Computed values

Compound & Case & Theory & Remark & Principal ²⁷Al hyperfine value (smallest in size) [MHz] & Principal ²⁷Al hyperfine value (middle in size) [MHz] & Principal ²⁷Al hyperfine value (largest in size) [MHz] \\
\hline
2H-aluminum nitride & defect pair of Al-site Hf and a N self-interstitial, charge +1, spin 1/2, about C1 symmetry, nucleus: Al with 4 N at 1.85 to 1.87 Å, 2.75 Å from the atom with the most spin & HSE06 hybrid DFT & the isotropic part lacks core polarization & 49.7 & 49.9 & 71.6 \\